Calculations on the (11-20) face of La2ScFeO6 (space group #187) (thickness t = 3.8 Å) with PBE (remark: not the ground state) yield an electron affinity χ of 2.96 eV.

Calculations on the (11-20) face of Cu2InGaO4 (space group #164) (thickness t = 4.7 Å) with PBEsol yield an average nearest-neighbor distance ⟨dNN⟩ of 1.863 Å, a z_max − z_min of the slab's atomic positions of 3.296 Å and a minimum interatomic distance of 1.798 Å.

With PBEsol, we obtain for Sr4Li4Al3Sn (space group #156) (remark: doubtful: the cell and its end members may not have kept one structure) an excess enthalpy over a mechanical mixture of P63/mmc SrLiSn and P63/mmc SrLiAl of -3.071 meV/atom.

Calculations on Ag4Sb4Se7S (space group #160) with PET-OMat-S (machine-learned potential) yield a V/N of 23.9 Å³ per atom.

With PBE+U, we obtain for a Cr dopant on a Cu site (CrCu) in CdCuF4 (space group #140) (substituted fraction x = 1/4) a net spin magnetisation per cell of 7 μ_B and a largest local magnetic moment (spin contribution) of 3.791 μ_B.

Calculations on CdZnCl2Br2 (space group #8) with LDA yield a directional harmonic mean hole mass ⟨1/mh*⟩⁻¹ of 1.017 mₑ.

With PBE, we obtain for Li2MgAg4Zn (space group #12) a theoretical band gap of 0.00 eV.

With PBEsol, we obtain for CdMg2ZnS2Se2 (space group #35) a formation energy from the elements of -0.97 eV per atom.

Calculations on a free-standing 2D crystal of antimony(III) telluride (space group #166) (2 monolayers) with r²SCAN yield an electron affinity χ of 4.17 eV.

With PBE, we obtain for Ta4WTiC6 (space group C2/m) a V/N of 10.9 Å³ per atom.

Calculations on Zn2SiGeP4 (space group #82) with LDA yield a me* of 0.46 mₑ.

Calculations on the (11-20) face of In2NP (space group #156) (thickness t = 5.8 Å) with HSE06 yield an electron affinity χ of 4.41 eV.